With r²SCAN+rVV10, we obtain for t-phase Hf₀.₅Zr₀.₅O₂ (P42/nmc) with 12.5% Ho (cation-site basis) and 3.12% compensating O vacancies (O-site basis) (unstressed, disorder represented by a single Hf₁₄Zr₁₄Ho₄O₆₂ quasirandom cell) a mean net Bader charge of Ho of 2.22 e, a mean net Bader charge of Hf of 2.73 e, a mean net Bader charge of Zr of 2.69 e and a mean net Bader charge of O of -1.37 e.
With r²SCAN+rVV10, we obtain for t-phase HfO₂ (P42/nmc) with 12.5% Ho (cation-site basis) and 3.12% compensating O vacancies (O-site basis) (unstressed, disorder represented by a single Hf₂₈Ho₄O₆₂ quasirandom cell) (remark: the tetragonal cell is distorted, and is tetragonal only on average) a mean net Bader charge of Ho of 2.23 e, a mean net Bader charge of Hf of 2.73 e and a mean net Bader charge of O of -1.38 e.